First-principles data

crystal  space group  case  functional  near-Fermi-level density of states (DOS, window half-width ≈ 0.4 eV) [states/eV per atom]  E_strained − E_unstrained [meV per atom]  direction-averaged in-plane stress σip (positive for tension) [GPa]
AuIn3N4Sr4  No. 107  ε_biax = +1.5% in the (001) plane  r2SCAN meta-GGA  0.352  3.139  1.772